First-principles data

- Cl⁻ formation from gaseous TaCl5 by electron-induced ion-pair dissociation, leaving TaCl4⁺: CCSD(T)//ωB97X-D3(BJ) (remark: not checked against measurements) thermochemical onset at 0 K 7.21 eV
- non-crystalline Al2O3 with 7.2 surface OH groups per square nanometer, reaction [C6H13S]* + Mo(CO)6 → [C6H13S]Mo(CO)5* + CO at a full inhibitor layer of hexanethiol (bound by HexSH + OH* → C6H13S* + H2O; 4.5 per nm²), 1.11 nm² periodic slab, gas held at 10 Pa: transition-state theory on optB88-vdW//r²SCAN+rVV10 (remark: not checked against measurements; from a constrained structure, not a true saddle; one patch of a glass that a learned potential made; the slab has a lower form; with estimated vibrations) Arrhenius activation energy referenced to the adsorbed state at 250 °C 2.93 eV, lg(k/s⁻¹) for the reaction starting from the adsorbed state, 250 °C -16.0, lg(k_rev/s⁻¹), T = 250 °C 1.4, log10 of the reaction probability at 250 °C -27.5
- atomic O on the stepped Ru(10-15) surface, 1.0 O atoms/nm², most stable site: rev-vdW-DF2 maximal displacement magnitude among host atoms 0.09 Å, strain energy in the host matrix 0.15 eV
- monoclinic hafnium oxide, C interstitial, charge -1, spin 1/2, about C1 symmetry, nucleus: C with 1 O at 1.43 Å and 3 Hf at 2.17 to 2.51 Å, part of the defect and with the most spin: r²SCAN on HSE06 geometries (remark: this charge is never the stable one; in a test radical the isotropic part was over 25% off the all-electron value) isotropic ¹³C hyperfine coupling constant 98.6 MHz, dipolar part of the ¹³C hyperfine interaction, (A∥ − A_iso)/2 58.5 MHz